DFT results

MACE-MPA-0 (machine-learned potential) run on LiRhS2 (P-3m1) finished: modulus of rigidity (Hill average) = 36.38 GPa, polycrystalline Young's modulus (Hill) = 93.23 GPa, C11 = 145.8 GPa, C12 = 46.29 GPa, C13 = 42.15 GPa, C33 = 99.02 GPa
r2SCAN run on Co2Ni2Cu, (10-10) surface slab, slab thickness of about 8 Å, indexed in the ordered cell, Ni atoms nearest the surface replaced with Ir finished: vacuum work function = 4.68 eV
vdW-DF-cx run on MnS2O6F2 (P-3), neutral vacancy on the S sublattice, 33-atom host supercell (remark: doubtful) finished: M_tot per cell = 8.999 Bohr magnetons, largest local magnetic moment (spin contribution) = 3.131 Bohr magnetons
PET-OMAD-S (machine-learned potential) run on Heusler alloy TiRu2Ge finished: volume = 13.5 Å³/atom
mBEEF run on Ba3Ti2MoO9 (P-3m1), neutral O vacancy (next to 1 Mo and 1 Ti), 30-atom cell finished: mean density of states in a window of roughly ±0.4 eV centred on EF = 0.345 states/eV per atom
r2SCAN run on Ru5Rh3Co4 (P3m1), Co-site Ni (next to 6 Co, 3 Rh and 3 Ru), 6.25% Ni substitution finished: mean density of states in a window of roughly ±0.4 eV centred on EF = 0.963 states/eV per atom, spin polarization near the Fermi level = -15.50 %, M_tot per cell = 28.35 Bohr magnetons, largest local magnetic moment (spin contribution) = 1.975 Bohr magnetons
r²SCAN+D3(BJ) run on HfS3 (P2_1/m), S-site Bi (site 3 of 3), 1 out of 24 finished: M_tot per cell = 1 Bohr magnetons, largest local magnetic moment (spin contribution) = 0.287 Bohr magnetons
HSE06 run on Fe10Si, (100) surface slab, ~10 Å thick, outermost Fe replaced by Ru finished: mean density of states in a window of roughly ±0.2 eV centred on EF = 0.319 states/eV per atom, spin polarization near the Fermi level = -18.43 %, largest local magnetic moment (spin contribution) = 3.292 Bohr magnetons
N12 run on BaTi4O6 (P4/mmm), Ti-site Bi (4-fold site), 1 out of 12 finished: mean density of states in a window of roughly ±0.4 eV centred on EF = 0.462 states/eV per atom
r2SCAN run on Heusler TiCo2Al (Fm-3m), Re substituting for Ti, 1 in 8 finished: mean density of states in a window of roughly ±0.4 eV centred on EF = 0.328 states/eV per atom, spin polarization near the Fermi level = 81.53 %, M_tot per cell = 11 Bohr magnetons, largest local magnetic moment (spin contribution) = 1.080 Bohr magnetons
r²SCAN+rVV10 run on GeS (Amm2), neutral antisite Ge on the S sublattice (4-fold site), in the germanium-rich limit, using a cell of 24 atoms finished: defect formation energy = 1.86 eV
vdW-DF-cx run on Ca2Cu3 (P-3m1) finished: lowest zone-center optical phonon frequency (negative if imaginary) = 85.50 cm⁻¹
GAM run on La6PAs5 (C2/m) (remark: doubtful: the gap is so narrow that the bands may be crossed or inverted) finished: calculated Eg = 0.12 eV
PBEsol run on Ca5Ag (P4/mmm), (110) surface, 10.6 Å thick (remark: doubtful) finished: mean density of states in a window of roughly ±0.2 eV centred on EF = 1.094 states/eV per atom
HISS run on ordered In0.5Ga0.5S0.5Se0.5 (Pmn2_1), (100) surface, 5.8 Å thick finished: calculated Eg = 1.39 eV
N12 run on La2Pt3Zn4In (P-4m2), neutral antisite Zn on the Pt sublattice (8-fold site), 30-atom host supercell, chemical potentials taken from the elemental phases (remark: doubtful: it includes the strain energy of another functional's geometry) finished: defect formation energy = 0.85 eV
HISS+SOC run on HfZrRuRh (F-43m) finished: calculated Eg = 0.00 eV
r²SCAN+SOC run on Nb5AlSn2 (C2/c) (remark: doubtful: the cells may differ in a second way, such as a distortion that only some of them made, so their differences needn't come from the stated change) finished: mean density of states in a window of roughly ±0.4 eV centred on EF = 0.581 states/eV per atom
r²SCAN+D3(BJ) run on Bi4As2S3 (P-3m1), As-site Ge, 1 out of 8 finished: calculated maximum gap around the Fermi energy = 0.688 eV, calculated energy of the lowest unoccupied state relative to the highest occupied state = 0.000 eV
r2SCAN run on LaYSc2Zn2In2 (P-4m2) finished: B0 = 63 GPa
r2SCAN run on Pb2ZrTiO6 (Cm), H substituting for O (next to 2 Zr), 1 in 18 finished: largest local magnetic moment (spin contribution) = 0.319 Bohr magnetons
HSE06 run on ScInS2, (11-20) surface slab, slab thickness of about 7 Å, indexed in the ordered cell, S atoms nearest the surface replaced with Te finished: ionisation energy = 4.97 eV
r2SCAN run on ordered Mg0.5Hg0.5Se (I-42d), (110) surface, 6.4 Å thick finished: surface energy γ = 0.38 J m-2
PET-MAD-S 1.6 (machine-learned potential) run on TaWSSe3 (P3m1), W-site Bi (next to 6 Se), 1 out of 6 (remark: doubtful: it includes the strain energy of another functional's geometry) finished: substitution energy E_sub = 3.94 eV
LDA run on InAl4PSb4 (I-4), As substituting for Sb, 1 in 12 (remark: doubtful: the result may owe much to the strain of another method's geometry) finished: calculated maximum gap around the Fermi energy = 1.126 eV, calculated energy of the lowest unoccupied state relative to the highest occupied state = 1.126 eV
HSE06 run on CdZn4Se3Te2 (Imm2), (010) surface, 8.4 Å film finished: calculated Eg = 2.13 eV
PBEsol+DMFT run on Ru5Ir6Co (Immm) finished: highest long-lived on-site d-electron moment in the paramagnetic (PM) phase = 0.509 Bohr magnetons, largest instantaneous d-shell magnetic moment = 1.599 Bohr magnetons, QP mass enhancement = 1.232
PBEsol run on PdNiF6 (R-3), (11-20) surface, 9.8 Å thick finished: net magnetization = 0.25 μB per atom
PBEsol run on Ag3Zn3Al (P6_3/m) finished: formation enthalpy = -0.08 eV per atom
PET-OMat-S (machine-learned potential) run on HfNi3Zn2 (P-3m1), Zn-site In (next to 3 Hf, 8 Ni and 3 Zn), 1 out of 12 finished: substitution energy E_sub = 0.36 eV
HSE06 run on CaCo2SiGe (I4mm), Si-site Zn, 1 out of 5 (remark: doubtful: it includes the strain energy of another functional's geometry) finished: substitution energy E_sub = 2.03 eV
PBEsol run on MgNi3PdAg4 (Imm2) finished: mean density of states in a window of roughly ±0.4 eV centred on EF = 1.008 states/eV per atom, spin polarization near the Fermi level = -13.51 %, largest local magnetic moment (spin contribution) = 0.144 Bohr magnetons, E_mix (ref. MgPd4Ag4 and MgNi4Ag4, both I4/mmm) = 7.873 meV/atom